Calculated properties

FrK4Br5 (#71) by PBEsol → elastic Debye temperature θ_D 142.7 K
SrLi2S2 (#164) by LDA → elastic Debye temperature θ_D 431.2 K
In2Ga5N4As3 (#8) by PET-OMAD-S (machine-learned potential) → elastic Debye temperature θ_D 363.6 K
Ta2CrRu (#123) by PBEsol → elastic Debye temperature θ_D 367.1 K